Calculated properties

| Compound | Case | Theory | Remark | Hf 4f core-level shift relative to the perfect crystal [eV] | Hf 4f BE shift due to initial-state effects, relative to the perfect lattice [eV] | Final-state relaxation contribution to the Hf 4f BE shift from the perfect-lattice value [eV] |
|---|---|---|---|---|---|---|
| zircon-type hafnium silicate | complex of a Hf vacancy defect and an O vacancy defect (Vac_{Hf}–Vac_{O}), charge -2, atom: Hf with 7 O at 1.97 to 2.42 Å, 2.3 Å from the defect | r2SCAN ΔSCF | such values missed their lab check, which had only other elements; the frozen core may make Hf's shifts 10 to 20% too large | -0.42 | -0.46 | 0.04 |
| m-hafnium oxide | interstitial Ir (Ir_{i}), charge +3, atom: Hf with 7 O at 2.03 to 2.29 Å and 1 Ir at 2.60 Å, 2.6 Å from the defect | r2SCAN ΔSCF | such values missed their lab check, which had only other elements; the frozen core may make Hf's shifts 10 to 20% too large | 0.46 | 0.58 | -0.12 |